We ran r2SCAN+rVV10 on polar orthorhombic (Pca21) ZrO2 with Sr on 6.25% of the cation sites and compensating vacancies on 3.12% of the O sites (clamped to the polar phase's (001) plane at +2% biaxial strain, in its own lowest orientation, one quasi-random Zr30Sr2O62 cell) (remark: not checked against measurements) and found that its ΔE vs. polar Pca21 film is -17.8 meV per formula unit.
We ran PBEsol on r2SCAN geometries on the recoil ejection of N from the surface of free-standing single-layer hexagonal BN (highest-lying N (3 N-B bonds to the surface) kicked 25° from the outward normal at a random open azimuth, 4.06 nm² in-plane cell, 0 K) (remark: not checked against measurements) and found that its energy to remove a neutral N atom to infinity without relaxation is 13.56 eV.
We ran PW6B95-D3(BJ)//ωB97X-D3(BJ) on the gas-phase protolysis Pt(MeCp)(CH3)Cl2 + HCl → Pt(MeCp)Cl3 + CH4 (remark: the same calculation in ωB97M-V missed its lab check on activation energies) and found that its TS enthalpy at 298 K relative to separated reactants (singlet pathway, step 2 of 2) is 140.9 kJ mol⁻¹.
When the etch step H2O2(g) → H2O (near the surface, with no covalent bond to it) + O (on the site's own Si and its neighbour H), with the surface's Si-H (the named bond) parted (the first reaction of H2O2 near the Si-H end group's bond of (*Si)(*SiH)2SiH) on Si(110) surface with each topmost Si atom bonded to one H atom (in-plane cell area of 1.25 nm²) is calculated with HSE06-D3(BJ)//r2SCAN+rVV10 with a CCSD(T) cluster correction (remark: not checked against measurements), the reactant adsorption energy (negative if bound) is -0.17 eV and the ΔE_rxn from isolated reactants to product is -4.51 eV.
When the reaction Zr-O + H2 → Zr-H + H-O of one molecule with one Zr-O bond in Zr2Al2O7 (amorphous) (one scissile bond of 2 Å chosen for a low-energy product, 6 O around the attacked Zr, 3 Zr around the leaving O at 103° and 126° to the scissile bond) is calculated with r2SCAN+rVV10 (remark: a learned potential made the glass; other bonds change too), the ZPE correction to the energy of the unreacted molecule next to the bond (relative to the free gas and bare glass) is 0.20 eV.
We ran PBEsol ΔSCF on r2SCAN+rVV10 geometries on a Zr atom (in C6H18N3Zr; bonded to 3 N, and to O and Cl of the surface) of the adsorbed product of the step O-H* + Zr(NMe2)4 → O-Zr(NMe2)3* + HNMe2 on chlorinated α-Al2O3(0001), with 5.1 terminal Cl and 5.1 bridging OH per nm² (coverage 0.73 per nm²) (remark: its lab check passed, but had no case like this; its calibration, in a metal, may not carry over; the product may have lower forms; less sure for a transition metal in a compound) and found that its Zr 3d5/2 BE (vs. E_vac of the adsorbate-free surface, one-point calibration to experiment) is 188.12 eV.
When F_O in low-density a-InGaZnO4 (5.53 g/cm³) (O site originally coordinated by Zn (1.96 Å) and two In (2.05 and 2.07 Å)) is calculated with r2SCAN (remark: a learned potential made the glass; not checked against measurements; one site in one model), the Fermi level, counted upwards from the conduction band minimum, at which the ion takes two electrons and parts into a neutral O vacancy and a distant ion (charge +1) is 0.57 eV.
We ran PBEsol ΔSCF on r2SCAN+rVV10 geometries on an F atom (bonded to Mo; F-Mo 1.83 Å; one of 2 alike) of intact adsorbed MoF6 on hydroxylated β-Ga2O3(010), with 5.8 terminal OH and 5.8 bridging OH per nm² (coverage 0.73 per nm²) (remark: its lab check passed, but had no case like this; at best metastable, as a reacted form is lower; a bond of the surface opens; less sure, as electrons probably drifted into a level that the hole pulls down) and found that its F 1s BE (vs. E_vac of the adsorbate-free surface, one-point calibration to experiment) is 690.55 eV.
When AgScP2Se6 (monolayer, CuInP2S6-type) (relaxed from a polar start, dipole up) is calculated with r2SCAN (remark: the same calculation in r2SCAN+rVV10 missed its lab check; it has no polar well), the mobile-cation height above the midplane is -0.002 angstrom.
When a Ga atom (bonded to 4 O; 2.38 Å from the defect) at interstitial H (charge +1; as a hydroxyl; nearest metals Ga at 2.4 Å, Zn at 2.5 Å, Zn at 2.5 Å, Zn at 2.7 Å and Zn at 2.7 Å) in non-crystalline Ga-Zn oxide of metal composition Ga:Zn = 1:2 is calculated with HSE06 on r2SCAN geometries (remark: such values missed their lab check; a learned potential made the glass; includes a lasting rearrangement of the glass), the ⁷¹Ga quadrupolar coupling constant C_Q is 14.6 MHz.
When vacancy-compensated Ga-doped Hf0.25Zr0.75O2 (monoclinic, P21/c) with 6.25% Ga on cation sites and 1.56% vacancies on O sites (fully relaxed, single Zr23Hf7Ga2O63 SQS) is calculated with HSE06 (remark: not checked against measurements), the calculated band gap Eg (counting any defect levels) is 5.4 eV.
When the gas-phase protolysis WCl6 + PH3 → W(PH2)Cl5 + HCl is calculated with CCSD(T)//ωB97X-D3(BJ) (remark: the same calculation in ωB97M-V missed its lab check on transition metals' reaction enthalpies), the ΔH_rxn at 298 K is 38.3 kJ mol⁻¹.
When the reaction Ga(C2H5)3(g) + NH2* → NH(Ga(C2H5)2)* + C2H6(g) (exchange with a surface group; the two bonds swap partners) at a surface In atom on InN(0001) surface with spectator H adatoms away from the reaction site (0.75 ML H coverage, H on an adjacent In, 1.30 nm² surface cell) is calculated with transition-state theory on HSE06-D3(BJ)//r2SCAN+rVV10 (remark: not checked against measurements; a higher saddle may lie on the way; a lower path may exist; the saddle covers only a later part of the step; the surface rearranged as it relaxed), the log10 of the rate constant in s⁻¹ from the start of the path at 400 °C is -0.1, the log10 of the rate constant in s⁻¹ from the start of the path at 550 °C is 2.3 and the log10 of the rate constant in s⁻¹ from the start of the path at 700 °C is 4.0.
When NH3-mediated Ge–Si bond hydrolysis in Ge(SiH3)2(OH)–SiH3 (SiGe cluster model) in water (plus 3 explicit H2O, etchant conc. 1 M, proceeding associatively) is calculated with LC-ωPBE-D3(BJ)/SMD//B3LYP-D4 (remark: this method missed its lab check; the change with temperature is unreliable; ωB97M-V's barriers for Ge and SiGe are far above those from measured etch rates), the log10 of the per-bond transition state theory rate in s⁻¹ at 80 °C in 1 M etchant is -8.0.
We ran DD-r2SCAN on the Al_Si-Al_Si associate in sinoite (Si2N2O) (most stable geometry for each charge state) (remark: the supercell may bias an open shell's anisotropy; not checked against measurements) and found that its lowest principal value of the force dipole tensor at defect charge q = 0 (positive when it dilates the crystal) is 7.7 eV, its intermediate principal elastic dipole component, charge 0 (sign convention: positive = expansive) is 12.2 eV and its largest principal value of the elastic dipole tensor in charge state 0 (positive for lattice expansion) is 17.0 eV.
We ran rev-vdW-DF2 on the band of the W-O stretch of O bonded to Mo and W (mixed with the Mo-O stretch of O bonded to Mo and W; one mode per cell) at the reacting site before the step MoO2Cl* → MoO2* + Cl* (earlier: MoO2Cl2 dissociates at its bond to Cl) on W(110) (clean) (simulation cell of 1.1 nm²) (remark: such values missed their lab check in r2SCAN+rVV10; other bonds also changed, which the equation doesn't show) and found that its wave number (harmonic) is 465 cm-1.
We ran LC-ωPBE-D3(BJ)/SMD//B3LYP-D4 with no outer waters on Zr(OH)4(H2O)2 + C4H6O4 = Zr(C4H4O4)(OH)2(H2O)2 + 2 H2O (aqueous) (ligand, in any protonation state: succinate) (remark: not checked against measurements, and ωB97M-V/SMD's mean absolute error on binding constants is 9.3 log units) and found that its log Keq at 25 °C is 7.6.
When gaseous SiClBr2 (name: dibromochlorosilyl radical) is calculated with binary-encounter-Bethe (BEB) theory on G0W0 levels//ωB97X-D3(BJ) (remark: this method missed its lab check), the peak electron-impact TICS is 14.9 Å².
When HCOOH* dissociation into HCO* and OH* on Mo(110) with 10.7 preadsorbed CO per nm² (A = 1.12 nm²) is calculated with r2SCAN+rVV10//rev-vdW-DF2 (remark: the same calculation in rev-vdW-DF2 missed its lab check on clean surfaces' barriers; the barrier may be too high, as the path starts above the reactants' lowest state), the forward barrier Ea,fwd, referenced to the adsorbed reactant is 0.76 eV, the Ea,rev (from separately adsorbed products) is 2.06 eV and the difference in gas-referenced transition-state energy between the covered and clean surfaces (covered − clean) is 1.41 eV.
We ran r2SCAN+rVV10 on monoclinic P21/c HfO2 doped with 12.5% Ti on the cation sites (polar-phase (111) in-plane lattice, ε∥ = 0%, this phase in its lowest-energy epitaxial orientation, single quasirandom Hf28Ti4O64 supercell) (remark: not checked against measurements; the monoclinic phase is strongly distorted) and found that its ΔE vs. polar Pca21 film is 20.6 meV per formula unit.
When the Hf_Al-Hf_Al associate in 2H-AlN (most stable geometry for each charge state) is calculated with DD-r2SCAN (remark: the spin is unsure; not checked against measurements), the (0/-1) CTL above the VBM is 5.63 eV, the dε(0/-1)/dP, referenced to the VBM is 17 meV/GPa and the pressure coefficient of the energy separation from the (0/-1) level up to the CBM is 27 meV/GPa.
We ran a mean-field microkinetic model on r2SCAN+rVV10//rev-vdW-DF2 (worse than guessing on published processes) on Ir(C2H4)2(acac)/O3 thermal ALD of Ir on Ir(100) with an additional H2 pulse at the end of each cycle (doses: 10 Pa for 2 s then 100 Pa for 10 s then 100 Pa for 10 s, with 5 s purges, acac: acetylacetonate) (remark: this model missed its lab check; the precursor already loosens a ligand as it lands; the model has no sink for the precursor's carbon, so any that stays limits growth; no sign that the precursor is stable) and found that its highest temperature of the ALD window, scanned from 50 to 400 °C is 400 °C.
We ran rev-vdW-DF2 on H2O* → OH* + H* on ethylbenzene-precovered Ru(10-15) (1.8 molecules/nm²) (1.69 nm² cell, PhEt: ethylbenzene) (remark: this method missed its lab check on clean surfaces' barriers; any barrier to entering the layer is left out) and found that its apparent activation energy relative to the gas-phase reactant is 0.06 eV.
We ran r2SCAN+rVV10//rev-vdW-DF2 on the reaction TaCp2N* → TaCp2* + N* on N-terminated ε-TaN(10-11) (remark: this method puts whole depositions too far uphill; an adsorbate's ring lies on the surface, and has nearly left its metal) and found that its ΔE of reaction with adsorbates at infinite separation is 0.12 eV.